We ran transition-state theory on ωB97M-V//r²SCAN+rVV10 on MoF6 adsorbed on aminated m-HfO2(001) (3.8 μ-NH2 and 3.8 μ-OH per nm²) (at a gas pressure of 10 Pa, in a 1.06 nm² simulation cell) (remark: not checked against measurements; includes a surface proton's move; the slab has a lower form) and found that its log10 of the equilibrium fractional coverage by the intact molecule, ignoring reactions (250 °C) is -0.4.